Calculated properties

interstitial H in amorphous In2O3 (in cells of 150 atoms), mean value over samples / HSE06 (relaxed in HSE06) (remark: a learned potential made the glass; the activation energy is too high, to judge by measurements on In-Ga-Zn oxides) / percolation threshold energy for long-range hopping above the most stable site, charge state +1: 1.35 eV
H interstitial in amorphous In-Hf-Zn-O (In:Hf:Zn = 3:1:2), structure 1, 145 atoms per cell / r2SCAN (remark: a learned potential made the glass; the activation energy is too high, to judge by measurements on In-Ga-Zn oxides) / percolation threshold energy for long-range hopping above the most stable site, charge state +1: 1.15 eV
H interstitial in amorphous In-Ga-Sn-O (In:Ga:Sn = 4:1:1), structure 6, 155 atoms per cell / HISS (remark: a learned potential made the glass; the activation energy is too high, to judge by measurements on In-Ga-Zn oxides) / percolation threshold energy for long-range hopping above the most stable site, charge state +1: 1.57 eV